DFT results

| crystal | symmetry | theory | me* [m_0] |
|---|---|---|---|
| Cs2NaYCl6 | Fm-3m | GLLB-SC | 1.56 |